Calculated properties

compound & system & functional & remark & E$_B$(Ga 2p3/2) (adsorbate-free surface E$_{vac}$ = 0, calibrated to one experimental line) [eV] \\
\hline
adsorbate-free β-Ga$_2$O$_3$(010) & surface Ga atom (bonded to 3 O, and to Cl of the adsorbate; 0.2 Å below the adsorbate-free surface's top heavy atom) beside reacted AlMe2Cl (split into CH3AlCl (on Ga and O) and CH3 (on Ga)), surface coverage 0.73 nm⁻² & r2SCAN ΔSCF on r2SCAN+rVV10 geometries & its lab check passed, but had no case like this; the surface is metastable, as it has a lower form; its calibration, in a metal, may not carry over; other products may be lower & 1123.25 \\
clean GaAs(110) & surface Ga atom (bonded to 3 As, and to Cl and Zr of the adsorbate; 0.6 Å below the adsorbate-free surface's top heavy atom) beside intact adsorbed ZrCl4, surface coverage 0.74 nm⁻² & r2SCAN ΔSCF on r2SCAN+rVV10 geometries & its lab check passed, but had no case like this; its calibration, in a metal, may not carry over & 1122.11 \\
clean GaN(10$\bar{1}$0) & surface Ga atom (bonded to 4 N, and to Al of the adsorbate; 1.1 Å below the adsorbate-free surface's top heavy atom) beside reacted AlMe2Cl (split into CH3AlCl (on Ga and N) and CH3 (on Ga)), surface coverage 1.01 nm⁻² & HSE06 ΔSCF on r2SCAN+rVV10 geometries & its lab check passed, but had no case like this; its calibration, in a metal, may not carry over; other products may be lower & 1121.76 \\
bare In0.5Ga0.5As(110) & surface Ga atom (bonded to 3 As, and to F of the adsorbate; 0.5 Å below the adsorbate-free surface's top heavy atom) beside reacted SF6 (split into F3S (with no bond to the surface), F (on In), F (on As) and F (on Ga)), coverage 0.69 per nm² & r2SCAN ΔSCF on r2SCAN+rVV10 geometries & its lab check passed, but had no case like this; the alloy is an ordered stand-in; its calibration, in a metal, may not carry over; other products may be lower & 1121.89 \\